compound, space group, functional, result
Mg4Te3Se, Pmm2, DFT-HSE06, theoretical least direct gap 2.95 eV; theoretical band gap with spin-orbit coupling 2.73 eV
BaPbTi2O6, Amm2, DFT-HSE06, theoretical least direct gap 3.16 eV; theoretical band gap with spin-orbit coupling 3.14 eV
AgBiSCl2, Cmcm, DFT-HSE06, theoretical least direct gap 2.03 eV
YTiO3F, C2/m, DFT-HSE06, theoretical least direct gap 5.34 eV